Computed values

crystal; case; theory; remark; anharmonicity-corrected wavenumber (Morse model) [cm-1]
β-Si₃N₄(0001) with NH₂ and NH coverages of 6.0 and 6.0 nm⁻²; band of the symmetric N-H stretch of weakly hydrogen-bonded NH2 bonded to Hf and Si (2 modes per cell) at the reacting site after the step N-HfCl3* + N2H4 → N-HfCl2(NHNH2)* + HCl (earlier: HfCl4 binds at N-H and loses Cl as HCl), supercell cross-section 1.5 nm²; r2SCAN+rVV10; "such values missed their lab check in r2SCAN+rVV10; the product may have lower forms; rough for a hydrogen-bonded group"; 3278
SiO₂(101) (α-cristobalite, 4.9 single silanols/nm²); "band of the O-H stretch of weakly hydrogen-bonded OH bonded to Si (the lower in wavenumber of 2 such; one mode per cell) at the reacting site after the step O-H* + HfCp2Me2 → O-Hf(C5H5)2Me* + CH4, supercell cross-section 1.6 nm²"; r2SCAN+rVV10; "such values missed their lab check in r2SCAN+rVV10; the product may have lower forms; rough for a hydrogen-bonded group"; 3418
amorphous InGaZnO₄ with a surface OH density of 6.9 nm⁻²; band of the O-H stretch of hydrogen-bonded OH bonded to Ga and In (one mode per cell) at the reacting site after the step O-AlCl2* + H2O → O-AlCl(OH)* + HCl (earlier: AlCl3 monomer binds at O-H and loses Cl as HCl), supercell cross-section 1.2 nm²; r2SCAN+rVV10; "such values missed their lab check in r2SCAN+rVV10; one small patch, and a learned potential made the glass; noisy force constants; the product may have lower forms; rough for a hydrogen-bonded group"; 2967
amorphous HfO₂ with a surface OH density of 6.7 nm⁻²; "band of the O-H stretch of weakly hydrogen-bonded OH bonded to two Hf (the higher in wavenumber of 2 such; 2 modes per cell) at the reacting site after the step O-H* + HfCl4 → O-HfCl3* + HCl, supercell cross-section 1.2 nm²"; r2SCAN+rVV10; "such values missed their lab check in r2SCAN+rVV10; one small patch, and a learned potential made the glass; the product may have lower forms; rough for a hydrogen-bonded group"; 3543
hydroxylated m-ZrO₂(001) surface at a bridging OH coverage of 7.5 nm⁻²; band of the O-H stretch of weakly hydrogen-bonded OH bonded to two Zr (one mode per cell) at the reacting site after the step O-H* + MoO2Cl2 → O-MoO2Cl* + HCl, supercell cross-section 1.1 nm²; r2SCAN+rVV10; "such values missed their lab check in r2SCAN+rVV10; the product may have lower forms; rough for a hydrogen-bonded group"; 3508
amorphous Al₂O₃ with a surface OH density of 7.2 nm⁻²; "band of the O-H stretch of hydrogen-bonded OH bonded to two Al (the lower in wavenumber of 2 such; one mode per cell) at the reacting site before the step O-H* + HfCl4 → O-HfCl3* + HCl, supercell cross-section 1.1 nm²"; r2SCAN+rVV10; "such values missed their lab check in r2SCAN+rVV10; one small patch, and a learned potential made the glass; other bonds also changed, which the equation doesn't show; rough for a hydrogen-bonded group"; 3192
Si₀.₅Ge₀.₅(100) bearing OH at the Si end and H at the Ge end of each dimer, zigzagging along the dimer row; band of the O-H stretch of weakly hydrogen-bonded OH bonded to Si (2 modes per cell) at the reacting site after the step O-H* + SiMe3(NMe2) → O-SiMe3* + HNMe2, supercell cross-section 1.2 nm²; r2SCAN+rVV10; "one random arrangement of the alloy; the product may have lower forms; rough for a hydrogen-bonded group"; 3564
AlN(101̄0) passivated with one NH₂ group on every outermost Al and one H atom on every outermost N; band of the antisymmetric N-H stretch of weakly hydrogen-bonded NH2 bonded to Hf (one mode per cell) at the reacting site before the step N-H* + N-Hf(NH2)3* → (N)2Hf(NH2)2* + NH3 (earlier: HfCl4 binds at N-H and loses Cl as HCl, then NH3 replaces the grafted group's Cl with NH2, releasing HCl (three times)), supercell cross-section 0.9 nm²; r2SCAN+rVV10; rough for a hydrogen-bonded group; 3376